DFT (PBEsol) gives the (100) surface of U2Fe2Sn (P4/mbm) (3.6 Å film) (remark: doubtful) a theoretical band gap of 0.0 eV.
PET-MAD-S 1.6 (machine-learned potential) gives ZrY5Sb6 (C2/m) a formation enthalpy of -1.3 eV/atom.
DFT (PBEsol) predicts that a Co dopant on a Pt site (Co_Pt) in PtFe4 (I4/m) (1/5 substitution) has a substitution energy E_sub of 0.3 eV.
SOGGA predicts that Ga6HfSc (P4/mmm) has an electronic density of states near the Fermi level (within about 0.4 eV) of 0.324 states/eV per atom.
DFT (PBEsol) gives a neutral Se-on-S antisite (site 2 of 3) in Zn2SSe (P1) (36-atom cell, from the pure elements) a formation enthalpy of 0.3 eV.
vdW-DF3-opt1 predicts that a Si dopant on a Bi site (Si_Bi) in BiAuPd2 (Fm-3m) (1/8 substitution) (remark: doubtful: it includes the strain energy of another functional's geometry) has a substitution energy E_sub of -0.6 eV.
HSE06 hybrid DFT gives a Ti dopant on a Nb site (Ti_Nb) in A15 niobium-tin (Pm-3n) (1/24 substitution) (remark: doubtful: the cells may differ in a second way, such as a distortion that only some of them made, so their differences needn't come from the stated change) a substitution energy E_sub of -0.1 eV.
HSE06 hybrid DFT gives neutral antisite Mn on the Fe sublattice (Mn_Fe) in FeMn3Hf2 (R-3m) (24-atom host supercell) (remark: doubtful: the average over energy may be far from the value at the Fermi level itself, and can even change the other way) an electronic density of states near the Fermi level (within about 0.4 eV) of 0.364 states/eV per atom.